At the DFT-r2SCAN level, a Ga atom (bonded to 4 O; to 5 O without the defect; 3.05 Å from the defect) at interstitial H (charge +1; as a hydroxyl; nearest metals Zn at 2.4 Å, Zn at 2.4 Å, Zn at 2.5 Å, Ga at 2.6 Å and Zn at 2.6 Å) in amorphous multicomponent oxide with In, Ga and Zn cations in a mole ratio of 1:3:6 (remark: such values missed their lab check; a learned potential made the glass) shows a ⁷¹Ga quadrupole coupling C_Q (eQV_zz/h) of 19.3 MHz and a η (EFG) of 0.39.
According to r²SCAN on HSE06 geometries, a carbon-for-oxygen substitution adjacent to a zirconium-for-aluminum substitution (CO–ZrAl) in alpha-aluminum(III) oxide (charge 0, spin 1/2, about C1 symmetry) has a net unpaired spin on all aluminum atoms combined of 0.02 electrons, a net unpaired spin on all carbon atoms combined of 0.73 electrons, a net unpaired spin on all oxygen atoms combined of 0.17 electrons and a net unpaired spin on all zirconium atoms combined of 0.08 electrons.
At the r²SCAN with a full core hole level, an O atom (neighbours In at 2.10 Å (which has 4 O), In at 2.17 Å (5 O), In at 2.24 Å (6 O), In at 2.41 Å (5 O); 2.57 Å from the defect) at an O vacancy (charge +2; the missing O was bonded to 3 In; nearest metals In at 2.2 Å, In at 2.4 Å, In at 2.6 Å, In at 3.0 Å and In at 3.4 Å) in In2O3 (amorphous) (1 eV broadening, energy scale calibrated to ZnO's measured peak) (remark: not checked against measurements; a learned potential made the glass) shows a height of the only peak in the O K-edge absorption cross-section of 1.24 Mb.
According to rev-vdW-DF2//r²SCAN+rVV10, the reaction O-Co(C5H5)* + N2H4 → O-Co(NHNH2)* + CpH (co-reactant's ligand exchange; following O-H* + CoCp2 → O-Co(C5H5)* + CpH; the grafted Co is bonded to one O and one OH of the surface) on α-cristobalite SiO2(101) with 4.9 single Si-OH groups per nm² (1.63 nm² cell) (remark: r2SCAN+rVV10 missed its lab check on barriers; a lower path may exist; a spin crossing wasn't calculated; its electronic state is in doubt; the reference surface isn't in its lowest form) has a ΔE‡ measured from the infinitely separated reactants of -0.29 eV.
According to CCSD(T)//ωB97X-D3(BJ), gaseous ZrCl4(C2H4) (name: tetrachloro(ethylene)zirconium) (remark: not checked against measurements) has an ionization energy without geometry relaxation of 11.01 eV, an electron affinity at the fixed neutral geometry of 1.08 eV, an adiabatic electron affinity (AEA) of 2.02 eV and a negative-ion vertical detachment energy of 3.21 eV.
According to DD-r²SCAN, a carbon-for-oxygen substitution adjacent to a niobium-for-zirconium substitution (CO–NbZr) in monoclinic zirconium(IV) oxide in P2_1/c, monoclinic (in its lowest form at each charge) (remark: the supercell may bias an open shell's anisotropy; not checked against measurements) has a lowest principal value of the elastic dipole tensor for q = -2, E_F = E_VBM (positive = expansive) of 2.6 eV, an intermediate principal component of the defect elastic dipole in charge state -2, Fermi energy at the valence-band maximum, positive for a defect that expands the host of 4.6 eV and a largest principal value of the elastic dipole tensor in charge state -2 with the Fermi level at the VBM (positive for lattice expansion) of 13.4 eV.
According to B3LYP-D4/C-PCM, the second transition state in the aqueous cleavage of the Si-C bond of SiF3-CH2CH2SiH3 (a cluster model of SiC or SiCO) by OH⁻ (3 further explicit waters, etchant at 1 mol/L, associative path; at this point: Si-O forms, Si-C breaks and H transfer) has a distance between the central Si and the leaving C of 2.230 Å, a modulus of the imaginary frequency ω_i of 1474 1/cm, a bond-forming Si–O distance of 1.869 Å and an angle between the incoming and leaving groups at the reaction center of 78 °.
According to optB88-vdW//rev-vdW-DF2, the reaction AlCl* → Al* + Cl* on Al/Rh-terminated RhAl(110) precovered with 4.9 AlCl per nm² (1.01 nm² cell) (remark: the same calculation in rev-vdW-DF2 missed its lab check on clean surfaces' barriers; the barrier may be too high, as the path starts above the reactants' lowest state) has an E_TS − E_IS, with the adsorbed reactant as initial state of 1.83 eV and a ΔΔE_TS (covered − clean, each vs. gas phase) of 1.06 eV.
According to DFT-r2SCAN, an In atom (bonded to 5 O at 2.07 to 2.21 Å) in amorphous InGaO_x (In/Ga = 3/1) (defect-free, quenched sample 8) (remark: such values missed their lab check, which had only other elements; a learned potential made the glass) has a ¹¹⁵In NMR quadrupolar coupling parameter C_Q of 216 MHz and a η (EFG) of 0.27.
At the RPBE at r²SCAN's lattice level, B on Ga's site next to P on N's site in wurtzite GaN in P63mc (charge 0, Cs symmetry, local vibrational mode: the 3rd highest of 7, mostly of atoms other than the defect's B, in a phonon gap) (remark: its lab check passed, but had no case like this) shows a ν_harm of 460 1/cm.
According to DFT-r2SCAN, Rh_i in amorphous Nb2O5 (charge +1, Fermi level at mid-gap, mean over cells' lowest sites) (remark: not checked against measurements; a learned potential made the glass; the glass settled further in some cells) has a solution energy referenced to bulk Rh of 0.56 eV and a dissolution energy with respect to a free Rh atom of -4.85 eV.
According to r²SCAN+rVV10, tetragonal (P42/nmc) HfO2 co-doped with 3.12 at.% La and 3.12 at.% V (cation basis) (stress-free, one quasi-random Hf30LaVO64 cell) (remark: the tetragonal cell is distorted, and is tetragonal only on average) has a mean BEC of La of 4.26 e, a mean BEC of Hf of 5.26 e, a mean BEC of V of 4.74 e and a mean BEC of O of -2.61 e.
According to DFT-HSE06, a lanthanum-for-zirconium substitution adjacent to a lanthanum-for-zirconium substitution (LaZr–LaZr) in tetragonal zirconium(IV) silicate in I4_1/amd, tetragonal (charge +2, spin 2, about C2 symmetry, nucleus: O with 1 Si at 1.67 Å and 2 Zr at 2.24 to 2.32 Å, 5.67 Å from the atom with the most spin, mean of 2 alike) (remark: the defect's images may have set the spin's place) has a ¹⁷O HFC principal value A_ii (lowest in magnitude) of 1.85 MHz, a ¹⁷O principal hyperfine coupling constant (middle by magnitude) of 2.29 MHz, a largest-magnitude principal value of the ¹⁷O hyperfine tensor of -48.1 MHz and an A_iso^core(¹⁷O) of 14.2 MHz.
According to DFT-HSE06, an H-occupied O vacancy in amorphous In-W oxide with In:W = 5:1 (mean over 3 sites with 4 In around the site) (remark: a learned potential made the glass; not checked against measurements; in r2SCAN it would probably ionise first at some sites) has a lowest single-hop barrier from metal-bound H to hydroxyl, charge state +1 of 1.17 eV.
At the RPBE//rev-vdW-DF2 level, OH adsorbed on the Mo(110) surface with 2.3 preadsorbed EtCp ligands per nm² (1.75 nm² cell) (remark: the same calculation in rev-vdW-DF2 missed its lab check on clean surfaces) shows an E_form using H2O gas and H2 gas as references of -0.50 eV.
According to DD-RSH-CAM, Ir on Ge's site in Ge4SeS3 in P-1 (an ordered alloy, on the 2i site with 2 S + 1 Se neighbours at a mean 2.48 Å) has a nearest-neighbour Ir–S distance, charge state -2 of 2.34 Å, an off-center displacement of Ir (charge state -2) of 0.91 Å, a nearest-neighbour Ir–S distance, charge state -3 of 2.32 Å and an off-center displacement of Ir (charge state -3) of 0.93 Å.
At the DFT-r2SCAN level, an In atom (bonded to 5 O; to 6 O without the defect; 2.26 Å from the defect) at an O vacancy (charge +2; the missing O was bonded to 2 In, 1 Ga and 1 Zn; nearest metals In at 2.3 Å, Zn at 2.3 Å, In at 2.9 Å, Ga at 2.9 Å and Ga at 3.4 Å) in amorphous In-Ga-Zn oxide (In:Ga:Zn = 2:3:1) (remark: not checked against measurements; a learned potential made the glass; without the cell's charged background, about 0.2 eV higher per unit of positive charge; with the core hole its sign may differ) shows an In 1s BE shift (initial state only) vs. mean In BE of the defect-free film of 0.44 eV and an In 1s binding energy shift in the initial-state approximation, relative to the same atom without the defect of 0.31 eV.
At the DFT-HSE06 level, Nb on Ga's site in zinc-blende GaP in F-43m (net spin 2 μB at charge 0 and 1 μB at charge -1) (remark: the spin is unsure; such values missed their lab check) shows a ΔE_rel at q = 0, initial geometry q = -1 of 0.08 eV, a Huang–Rhys factor in charge state 0, starting from the geometry of charge state -1 of 3.1, an effective phonon energy at charge 0, 0/-1 configuration coordinate of 23 meV, a ΔE_rel at q = -1, initial geometry q = 0 of 0.08 eV, a Huang–Rhys factor in charge state -1, starting from the geometry of charge state 0 of 3.0 and an effective phonon energy at charge -1, 0/-1 configuration coordinate of 23 meV.
At the r²SCAN with half a core hole level, an O atom (neighbours Zn at 1.97 Å (which has 4 O), Zn at 1.98 Å (5 O), Zn at 2.07 Å (4 O), In at 2.16 Å (5 O); 2.86 Å from the defect) at an O vacancy (charge +2; the missing O was bonded to 2 In and 2 Zn; nearest metals In at 1.8 Å, Zn at 2.2 Å, Zn at 2.5 Å, In at 2.9 Å and Zn at 3.2 Å) in amorphous InZnO_x (In/Zn = 1/5) (1 eV broadening, energy scale calibrated to ZnO's measured peak) (remark: not checked against measurements; a learned potential made the glass) shows an O K-edge σ_abs at peak 1 of 5 of 0.39 Mb, a cross section at the 2nd of 5 maxima in the O K-edge NEXAFS of 0.83 Mb, a photoabsorption cross-section σ at the 3rd of 5 O K-edge peaks of 0.93 Mb, a peak absorption cross section σ_peak at the oxygen K edge (4th peak out of 5) of 0.70 Mb and a peak absorption cross section σ_peak at the oxygen K edge (5th peak out of 5) of 0.59 Mb.
At the LAK on r²SCAN geometries level, a Ga atom (bonded to 4 O; 3.78 Å from the defect) at interstitial H (charge +1; as a hydroxyl; nearest metals Zn at 2.4 Å, Ga at 2.6 Å, In at 2.7 Å, Ga at 2.9 Å and Ga at 3.3 Å) in amorphous multicomponent oxide with In, Ga and Zn cations in a mole ratio of 1:4:1 (remark: such values missed their lab check; a learned potential made the glass) shows a ⁷¹Ga quadrupole coupling C_Q (eQV_zz/h) of 22.4 MHz.
At the BEEF-vdW on rev-vdW-DF2 geometries level, an ordered monolayer of the phosphonic acid C4H11O3P (R-PO(OH)2 → RPO3H* + ½ H2, R = butyl) on pristine Rh(111) (remark: this kind of calculation missed its lab check) shows an energetically most favorable coverage on a per-molecule basis (out of 3.22, 4.02 and 4.6) of 3.22 molecules/nm².
At the optB86b-vdW level, a bilayer of WSSe (S-W-Se from the bottom) on WSSe (Se-W-S from the bottom) midway between AbA BcB and AbA CaC stacking (at -2% biaxial strain, sites lettered from the bottom, anions in capitals) (remark: not checked against measurements; sensitive to the choice of valence shells) shows an energy measured from that of the AbA BcB registry of 14.78 meV per unit cell and an interlayer gap Δz between the interfacial atomic planes of 3.166 Å.
According to rev-vdW-DF2, a single Sc_Si defect in the first atomic layer of Co/Si-terminated CoSi(100) (remark: this method missed its lab check on pure metals) has an E_segr from a like site at 4.4 Å depth to this site (negative if exothermic) of -1.07 eV.
At the DFT-r2SCAN level, a Zn atom (bonded to 4 O; 3.85 Å from the defect) at an O vacancy (charge 0; the missing O was bonded to 2 In and 1 Ga; nearest metals In at 1.5 Å, In at 2.0 Å, Ga at 2.1 Å, Ga at 3.2 Å and Zn at 3.4 Å) in amorphous multicomponent oxide with In, Ga and Zn cations in a mole ratio of 2:1:2 (remark: such values missed their lab check; a learned potential made the glass) shows a ⁶⁷Zn quadrupolar coupling constant C_Q of 27.3 MHz and a η (EFG) of 0.48.